{"formula": "IrPdNiSi6", "sg": "Imm2", "xc": "PET-OMat-S (machine-learned potential)", "bulk elastic modulus [GPa]": 149}
{"formula": "indium aluminum phosphide InAl5P6", "sg": "#25", "xc": "GGA-PBEsol", "bulk elastic modulus [GPa]": 83}